formula, case, functional, remark, sliding barrier [meV per unit cell], sliding barrier per area [meV/Å²]
α-In₂Se₃ bilayer with outward-facing fourfold-coordinated sides along the AbBcA BaCcB → AbBcA CbAaC sliding path, "biaxial strain ε = +1%, site order: bottom to top, uppercase = anion", optB86b-vdW, not checked against measurements; sensitive to the choice of valence shells; a change to the β form may be easier than sliding, 25.78, 1.782